Calculated properties

CsCl-type RuTi, point defect Sr_Ti, 1 out of 16
functional: r2SCAN meta-GGA
DOS near EF (about ±0.4 eV): 0.288 states/eV per atom

AlGa2Ag3Se6 (#82)
functional: GGA-PBEsol
c13: 52.70 GPa
c33: 71.56 GPa
c44: 22.75 GPa
VRH Poisson's ratio: 0.363

CdHgZn6TeSe7 (Cm)
functional: MACE-MPA-0 (machine-learned potential)
bulk modulus B0: 50 GPa

KBPO4F (Cc)
functional: GW (G₀W₀@r2SCAN)
computed largest gap near EF: 9.372 eV
computed HOMO-LUMO gap: 9.372 eV